Computed values

Q: What does RPBE//r2SCAN+rVV10 give for the removal of one surface atom as SiHF(g) on Si$_{0.5}$Ge$_{0.5}$(100)-(2×1) bearing one H on each dimer atom, following adsorption of 0.8 HF per square nanometre (cell area 1.23 nm²) (remark: not checked against measurements; a rebuilt layer, which a real surface needn't reach; an upper bound; one random arrangement of the alloy)?
A: The lowest removal energy found among the sites, with any ligands supplied by the surface is 3.23 eV.

Q: What does rev-vdW-DF2//r2SCAN+rVV10 give for the removal of one surface atom as CH4(g) on H-covered diamond(100) at 19.8 H atoms/nm², starting from the clean (2×1) symmetric-dimer surface (cell area 1.01 nm²) (remark: not checked against measurements; a rebuilt layer, which a real surface needn't reach; an upper bound; r2SCAN+rVV10's magnetism here may be an artefact)?
A: The lowest removal energy found among the sites, with any ligands supplied by the surface is 0.55 eV.

Q: What does r2SCAN+rVV10 give for the removal of one surface atom as SiF2(g) on Si(110) terminated with 1 ML H (one per top Si atom) and loaded with 2.4 HF/nm² (cell area 1.25 nm²) (remark: not checked against measurements; a rebuilt layer, which a real surface needn't reach; an upper bound)?
A: The lowest removal energy found among the sites, with any ligands supplied by the surface is 2.03 eV.

Task: estimate the HSE06//r2SCAN+rVV10 result for the removal of one surface atom as H2O(g) on OH-bearing a-SiO$_2$ + 0.7 HF(ads)/nm² in a rearranged geometry (cell area 1.45 nm²) (remark: not checked against measurements; a rebuilt layer, which a real surface needn't reach; an upper bound; one patch of a glass that a learned potential made).
Answer: lowest removal energy found among the sites, with any ligands supplied by the surface 0.87 eV

Q: What does RPBE//r2SCAN+rVV10 give for the removal of one surface atom as InH3(g) on initially unpassivated InP(110) with hydrogen adsorbed to an areal density of 8.2 atoms/nm² (cell area 1.47 nm²) (remark: not checked against measurements; an upper bound)?
A: The lowest removal energy found among the sites, with any ligands supplied by the surface is 5.04 eV.

Q: What does RPBE//r2SCAN+rVV10 give for the removal of one surface atom as NH3(g) on initially unpassivated AlN(10$\bar{1}$0) with hydrogen adsorbed to an areal density of 6.5 atoms/nm² (cell area 0.93 nm²) (remark: not checked against measurements; an upper bound)?
A: The lowest removal energy found among the sites, with any ligands supplied by the surface is 4.82 eV.

Q: What does rev-vdW-DF2//r2SCAN+rVV10 give for the removal of one surface atom as GaF3(g) on rearranged variant of OH/a-InGaZnO$_4$ after 3.4 F-for-OH substitutions per nm² (cell area 1.16 nm²) (remark: not checked against measurements; an upper bound; one patch of a glass that a learned potential made)?
A: The lowest removal energy found among the sites, with any ligands supplied by the surface is 5.83 eV.

Q: What does r2SCAN+rVV10 give for the removal of one surface atom as CuH(g) on Cu(111) surface carrying 27.3 adsorbed hydrogen atoms per nm², with no termination before adsorption (cell area 0.66 nm²) (remark: not checked against measurements; a rebuilt layer, which a real surface needn't reach; an upper bound)?
A: The lowest removal energy found among the sites, with any ligands supplied by the surface is 3.79 eV.